First-principles data

Within LAK on r2SCAN geometries, an O atom (bonded to 4 In; 3.36 Å from the defect) at an O vacancy (charge +2; the missing O was bonded to 3 In; nearest metals In at 2.2 Å, In at 2.4 Å, In at 2.6 Å, In at 3.2 Å and Zn at 3.3 Å) in amorphous oxide of In and Zn in the atomic ratio 2:1 (remark: such values missed their lab check; a learned potential made the glass) is found to have an oxygen-17 quadrupolar coupling C_Q of 0.98 MHz.

Within HSE06 on r2SCAN geometries, an O atom (bonded to 2 In and 2 Zn at 1.93 to 2.22 Å) in amorphous In-Ga-Zn-O (In:Ga:Zn = 2:1:2) (pristine structure from quench run 3) (remark: such values missed their lab check; a learned potential made the glass) is found to have an oxygen-17 quadrupolar coupling C_Q of -1.51 MHz.